[DFT-PBE] B27 SiTi (remark: without LO-TO splitting): ω_max(Γ) = 448 cm⁻¹
[DFT-r2SCAN] ordered Hf0.5Ti0.5WO4 in No. 10, -1.2% biaxial strain in the (001) plane: mean density of states in a window of roughly ±0.4 eV centred on E_F = 0.496 states/eV per atom, strain energy = 2.697 meV atom⁻¹, half-trace of the in-plane stress tensor (compression negative) = -3.019 GPa
[revPBE] Mg4SnSiO8 in P3m1: electron band mass = 0.42 m_0
[PBE0@PBE] BGaIn2N4 in No. 156: calculated E_g = 1.73 eV
[DFT-PBEsol] ZrTiN2 in P4/mmm (remark: doubtful): second-order elastic constant C33 = 598.4 GPa
[DFT-PBEsol] ordered Si0.5Ge0.5 in No. 156 (remark: doubtful: the gap is so narrow that the bands may be inverted): direction-averaged hole mass m_h (harmonic mean) = 0.139 m_0
[DFT-PBE] N5Sc4Y in No. 139: ΔE_f = -1.81 eV per atom
[WC] O4TiV in No. 119, started as I-4m2 (remark: doubtful: it includes the strain energy of another functional's geometry): ΔE_f = -2.83 eV per atom
[DFT-PBE] GaIn2Te4Tl in No. 23, -3.6% biaxial strain in the (100) plane: strain energy = 11.76 meV atom⁻¹, half-trace of the in-plane stress tensor (compression negative) = -1.646 GPa
[DFT (LDA)] Na2S in No. 194, at 4 GPa: calculated lowest direct bandgap = 1.977 eV
[Stillinger-Weber (force field)] Zn6S5Se in P-4m2: second-order elastic constant C44 = 27.44 GPa, Voigt-Reuss-Hill Poisson ratio ν_VRH = 0.358, polycrystalline longitudinal elastic wave velocity v_l = 5.145 km s⁻¹, shear sound speed (polycrystalline) = 2.420 km s⁻¹, Debye temperature from elastic constants = 297.1 K
[SevenNet-l3i5+D3(BJ) (machine-learned potential)] Li2TaNbO6 in R3, +1% biaxial strain in the (0001) plane: strain energy = 1.378 meV atom⁻¹, half-trace of the in-plane stress tensor (compression negative) = 2.052 GPa